Simulation summary

| crystal | system | method | remark | result |
|---|---|---|---|---|
| Pd in place of Ti at the interface of TiSi(101) on Si(001) | 1.69×10¹⁴ per cm² | HSE06 | another sort of site lies lower; a lone dopant may differ; an idealized interface; the same calculation in r2SCAN failed its lab check | electron barrier 0.60 eV; hole barrier 0.56 eV |
| Ru(0001) on top of BaO-terminated BaSnO₃(001) (cubic perovskite type) | - | r2SCAN+rVV10 | this method failed a lab check: a work of adhesion's change between two substrates | work of separation 0.82 J/m²; work of adhesion (at most twice the metal's surface energy) 0.82 J/m²; contact angle 138 degrees |
| cubic LaPd₃(111) deposited on fluorite CaF₂(111) | - | r2SCAN+rVV10 with HSE06 band edges | this method failed a lab check: a barrier's change between two metals on one substrate | electron barrier 2.93 eV; hole barrier 6.56 eV |
| P-6m2 NbN(10-10) on P42/mnm GeO2(100) | - | r2SCAN+rVV10 with HSE06 band edges | this method failed a lab check: a barrier's change between two metals on one substrate | electron barrier 1.00 eV; hole barrier 2.75 eV |